Computed values

[PET-OMat-S (machine-learned potential)] monoclinic PdPt3Sc2Zn3 [Cm]: bulk modulus = 133 GPa
[SevenNet-l3i5 (machine-learned potential)] orthorhombic CaCoGa4 [Pmma]: bulk modulus = 70 GPa
[MACE-MPA-0 (machine-learned potential)] trigonal CrMo2N4V [P3m1]: bulk modulus = 358 GPa
[PBEsol] tetragonal CoMo2Nb2Ti [I4/mmm]: bulk modulus = 215 GPa
[HSE06] orthorhombic GeHf2Si2V [Cmmm]: bulk modulus = 134 GPa
[MACE-MPA-0 (machine-learned potential)] Ti3Co2Si3 [Cmcm]: bulk modulus = 174 GPa
[r²SCAN] Cs2Ga2AsPO [Cm]: bulk modulus = 32 GPa
[rVV10] rhombohedral GaInSTe [R3m]: bulk modulus = 29 GPa
[PET-OMat-S (machine-learned potential)] tetragonal C4NbTa2Ti [P4/mmm]: bulk modulus = 291 GPa
[PBEsol] orthorhombic Cu2InSb [Pmc21]: bulk modulus = 86 GPa
[PET-OMat-S (machine-learned potential)] orthorhombic GaIn2Sb3 [Imm2]: bulk modulus = 38 GPa
[MACE-MPA-0 (machine-learned potential)] Nb3Mo13 [Pm-3m]: bulk modulus = 301 GPa
[PBEsol] rock-salt cadmium sulfide: bulk modulus = 84 GPa; vs observed: CdS (greenockite, P63mc): bulk modulus 60.7 GPa (single crystal, 298 K, adiabatic, constant electric field)
[MACE-MPA-0 (machine-learned potential)] trigonal Cd3Cu6MgSi2 [P3m1]: bulk modulus = 98 GPa
[PET-OMat-S (machine-learned potential)] rhombohedral CaLa2P [R-3m]: bulk modulus = 23 GPa
[PBEsol] MgHfBi [I4/mmm]: bulk modulus = 67 GPa